DFT results

| Compound | Space group | Case | Functional | Remark | Result | experiment |
|---|---|---|---|---|---|---|
| Ta$_2$NbGe$_6$ (001) | C222 | 13.6 Å thin film | DFT (PBEsol) | - | density of states within about 0.2 eV of the Fermi level 0.656 states/eV per atom | - |
| 4H-gallium selenide | - | sheet, 3-layer stack | DFT-LDA | - | electron affinity 4.24 eV | GaSe (phase not stated): electron affinity 3.35 eV |
| ordered Mg$_{0.5}$Zn$_{0.5}$O (10$\bar{1}$0) | R$\bar{3}$m | 5.2 Å thin film | PBE+D3(BJ) | - | electron affinity 3.34 eV | - |
| Cu$_2$GeSe$_4$ (101) | I$\bar{4}$2m | 4.8 Å thin film | DFT-LDA | - | work function 5.85 eV | - |
| HfSSe | P3m1 | - | PET-OMat-S (machine-learned potential) | doubtful: it includes the strain energy of another functional's geometry | formation energy -1.44 eV/atom | - |
| ZrV$_3$ | Fm$\bar{3}$m | - | DFT (PBEsol) | doubtful: it includes the strain energy of another functional's geometry | formation energy 0.20 eV/atom | - |
| TaW$_3$Se$_4$Te$_4$ | P3m1 | Br$_\text{Te}$ (site 2 of 4), 1 out of 12 | r2SCAN+rVV10 | - | substitution energy 0.61 eV | - |
| ordered HfSn$_{0.5}$Si$_{0.25}$Ge$_{0.25}$O$_4$ | P$\bar{4}$m2 | - | DFT (PBE) | doubtful | hole mass (harmonic mean over directions) 1.514 m_e | - |
| Cs$_3$La$_3$Si$_2$I$_4$ | Cc | Ba$_\text{La}$ (site 1 of 3), 1 out of 6 | r2SCAN meta-GGA | - | net spin moment of the cell 1 μB; largest spin moment on one atom 0.171 μB | - |
| bismuth oxysulfide | I4/mmm | V$_\text{Bi}^{×}$, calculated in a cell of 25 atoms | DFT (PBE) | doubtful: the moment doesn't fit the electron count, so bands are partly filled on this k-mesh | theoretical widest gap near the Fermi level 1.374 eV; theoretical gap between filled and empty levels 0.000 eV | - |
| Al$_2$GaAs$_3$ (100) | I$\bar{4}$m2 | 6.0 Å thin film | DFT (PBE) | - | surface energy 0.71 J/m2 | - |
| WS2 | - | Cl substituting for S in a sheet, 1 in 24 | PET-OMat-S (machine-learned potential) | - | substitution energy 0.63 eV | - |
| silicon disulfide | P4$_2$/nmc | sheet, 4-layer stack | rSCAN | - | theoretical smallest direct gap 2.352 eV | - |
| CdZn4S3Te2 | R3m | - | DFT (PBE) | - | hole mass (harmonic mean over directions) 0.218 m_e; shear modulus (Hill average) 23.06 GPa; Young's modulus (Hill average) 60.35 GPa; elastic constant C11 84.06 GPa; elastic constant C12 38.33 GPa | - |
| SnGe$_2$Si$_9$ | Cm | - | PET-OMat-S (machine-learned potential) | - | shear modulus (Hill average) 51.34 GPa; Young's modulus (Hill average) 125.7 GPa; highest zone-centre vibration of the computed cell 470.7 cm⁻¹; energy of mixing from GeSi3 and SnSi3 in the R3m structure -0.395 meV/atom; Poisson's ratio (Hill average) 0.224; Vickers hardness (empirical estimate) 7.752 GPa | - |
| ordered InSe$_{0.5}$S$_{0.5}$ | R3m | sheet, 2-layer stack | PBE+D3(BJ) | doubtful | ionization potential 5.68 eV | - |